Computed values

keithconnite (Pd₂₀Te₇), (011̄2) slab; r²SCAN; specific surface energy 0.84 J/m2
Mg₅Zn₂O₇ (Pmmn); a search for surface states (r²SCAN) (remark: may differ on a face or cut of like energy); calculated combined extension of occupied and unoccupied surface states into the gap 0.22 eV; calculated extent of occupied surface states into the band gap 0.00 eV; calculated energy depth to which empty surface states extend into the bandgap 0.22 eV